First-principles data

hexagonal YPt₂Al₃ (P6/mmm) by r2SCAN+SOC → average DOS within approximately ±0.4 eV of the Fermi level 0.366 states/eV per atom
chalcopyrite AgGaSe2 (I-42d), Na substituting for Ga, 1 in 10 by DFT-PBEsol → theoretical widest DOS gap near the Fermi level EF 0.317 eV, theoretical HOMO-LUMO energy gap ΔEHL 0.000 eV; vs measured: undoped AgGaSe2 (I-42d): band gap 1.83 eV (direct)